Calculated properties

gaseous MoF5(SMe), name: pentafluoro(methanethiolato)molybdenum | ωB97M-V//ωB97X-D3(BJ) | weight of Mo-centered 4d orbitals in the relaxed anion's excess-electron orbital: 66 % | weight of F-centered 2p orbitals in the relaxed anion's excess-electron orbital: 25 % | fraction of the relaxed anion's excess-electron orbital outside the occupied free-atom shells: 6 % | root-mean-square radius of the excess electron's orbital at the optimized anion geometry: 1.4 Å
gaseous MoCp2Me, name: bis(cyclopentadienyl)(methyl)molybdenum | ωB97M-V//ωB97X-D3(BJ) | weight of Mo-centered 4d orbitals in the relaxed anion's excess-electron orbital: 78 % | weight of C-centered 2p orbitals in the relaxed anion's excess-electron orbital: 15 % | root-mean-square radius of the excess electron's orbital at the optimized anion geometry: 1.6 Å
gaseous Mo(CO)(NO), name: carbonyl(nitrosyl)molybdenum | ωB97M-V//ωB97X-D3(BJ) (remark: spin-contaminated) | weight of Mo-centered 4d orbitals in the relaxed anion's excess-electron orbital: 71 % | weight of Mo-centered 5s orbitals in the relaxed anion's excess-electron orbital: 28 % | root-mean-square radius of the excess electron's orbital at the optimized anion geometry: 1.5 Å
gaseous MoOCl(NMe2), name: chloro(dimethylamido)oxomolybdenum | ωB97M-V//ωB97X-D3(BJ) | weight of Mo-centered 4d orbitals in the relaxed anion's excess-electron orbital: 70 % | weight of Mo-centered 5s orbitals in the relaxed anion's excess-electron orbital: 24 % | root-mean-square radius of the excess electron's orbital at the optimized anion geometry: 1.6 Å
gaseous MoF5(OH), name: pentafluoro(hydroxo)molybdenum | ωB97M-V//ωB97X-D3(BJ) | weight of Mo-centered 4d orbitals in the relaxed anion's excess-electron orbital: 64 % | weight of F-centered 2p orbitals in the relaxed anion's excess-electron orbital: 23 % | fraction of the relaxed anion's excess-electron orbital outside the occupied free-atom shells: 7 % | root-mean-square radius of the excess electron's orbital at the optimized anion geometry: 1.3 Å
gaseous MoCp(CO)2, name: dicarbonyl(cyclopentadienyl)molybdenum | ωB97M-V//ωB97X-D3(BJ) | weight of Mo-centered 4d orbitals in the relaxed anion's excess-electron orbital: 66 % | weight of C-centered 2p orbitals in the relaxed anion's excess-electron orbital: 22 % | weight of O-centered 2p orbitals in the relaxed anion's excess-electron orbital: 9 % | root-mean-square radius of the excess electron's orbital at the optimized anion geometry: 1.8 Å
gaseous MoOCl(OiPr), name: chloro(isopropoxo)oxomolybdenum | ωB97M-V//ωB97X-D3(BJ) | weight of Mo-centered 4d orbitals in the relaxed anion's excess-electron orbital: 70 % | weight of Mo-centered 5s orbitals in the relaxed anion's excess-electron orbital: 24 % | root-mean-square radius of the excess electron's orbital at the optimized anion geometry: 1.6 Å
gaseous MoF2Cl3, name: trichlorodifluoromolybdenum | ωB97M-V//ωB97X-D3(BJ) | weight of Mo-centered 4d orbitals in the relaxed anion's excess-electron orbital: 65 % | weight of Cl-centered 3p orbitals in the relaxed anion's excess-electron orbital: 20 % | weight of F-centered 2p orbitals in the relaxed anion's excess-electron orbital: 10 % | fraction of the relaxed anion's excess-electron orbital outside the occupied free-atom shells: 4 % | root-mean-square radius of the excess electron's orbital at the optimized anion geometry: 1.6 Å
gaseous MoO2(OEt), name: ethoxodioxomolybdenum | ωB97M-V//ωB97X-D3(BJ) | weight of Mo-centered 4d orbitals in the relaxed anion's excess-electron orbital: 62 % | weight of Mo-centered 5s orbitals in the relaxed anion's excess-electron orbital: 26 % | weight of O-centered 2p orbitals in the relaxed anion's excess-electron orbital: 10 % | root-mean-square radius of the excess electron's orbital at the optimized anion geometry: 1.6 Å
gaseous Mo(NMe2)3, name: tris(dimethylamido)molybdenum | ωB97M-V//ωB97X-D3(BJ) | weight of Mo-centered 4d orbitals in the relaxed anion's excess-electron orbital: 51 % | weight of Mo-centered 5s orbitals in the relaxed anion's excess-electron orbital: 38 % | fraction of the relaxed anion's excess-electron orbital outside the occupied free-atom shells: 4 % | root-mean-square radius of the excess electron's orbital at the optimized anion geometry: 2.5 Å
gaseous Mo(SiH3)F5, name: pentafluoro(silyl)molybdenum | ωB97M-V//ωB97X-D3(BJ) | weight of Mo-centered 4d orbitals in the relaxed anion's excess-electron orbital: 70 % | weight of F-centered 2p orbitals in the relaxed anion's excess-electron orbital: 24 % | fraction of the relaxed anion's excess-electron orbital outside the occupied free-atom shells: 5 % | root-mean-square radius of the excess electron's orbital at the optimized anion geometry: 1.3 Å
gaseous MoCl2Br, name: bromodichloromolybdenum | ωB97M-V//ωB97X-D3(BJ) | weight of Mo-centered 4d orbitals in the relaxed anion's excess-electron orbital: 64 % | weight of Cl-centered 3p orbitals in the relaxed anion's excess-electron orbital: 20 % | weight of Br-centered 4p orbitals in the relaxed anion's excess-electron orbital: 11 % | fraction of the relaxed anion's excess-electron orbital outside the occupied free-atom shells: 4 % | root-mean-square radius of the excess electron's orbital at the optimized anion geometry: 1.8 Å
gaseous MoCl4(OEt), name: tetrachloro(ethoxo)molybdenum | ωB97M-V//ωB97X-D3(BJ) | weight of Mo-centered 4d orbitals in the relaxed anion's excess-electron orbital: 66 % | weight of Cl-centered 3p orbitals in the relaxed anion's excess-electron orbital: 22 % | weight of O-centered 2p orbitals in the relaxed anion's excess-electron orbital: 6 % | fraction of the relaxed anion's excess-electron orbital outside the occupied free-atom shells: 4 % | root-mean-square radius of the excess electron's orbital at the optimized anion geometry: 1.6 Å
gaseous MoCpH2, name: (cyclopentadienyl)dihydridomolybdenum | ωB97M-V//ωB97X-D3(BJ) | weight of Mo-centered 4d orbitals in the relaxed anion's excess-electron orbital: 71 % | weight of C-centered 2p orbitals in the relaxed anion's excess-electron orbital: 25 % | root-mean-square radius of the excess electron's orbital at the optimized anion geometry: 1.8 Å
gaseous MoOCl3, name: trichlorooxomolybdenum | ωB97M-V//ωB97X-D3(BJ) | weight of Mo-centered 4d orbitals in the relaxed anion's excess-electron orbital: 66 % | weight of Cl-centered 3p orbitals in the relaxed anion's excess-electron orbital: 26 % | weight of O-centered 2p orbitals in the relaxed anion's excess-electron orbital: 4 % | root-mean-square radius of the excess electron's orbital at the optimized anion geometry: 1.6 Å
gaseous Mo(NtBu)(NMe2)2, name: (tert-butylimido)bis(dimethylamido)molybdenum | ωB97M-V//ωB97X-D3(BJ) | weight of Mo-centered 4d orbitals in the relaxed anion's excess-electron orbital: 64 % | weight of Mo-centered 5s orbitals in the relaxed anion's excess-electron orbital: 31 % | root-mean-square radius of the excess electron's orbital at the optimized anion geometry: 1.8 Å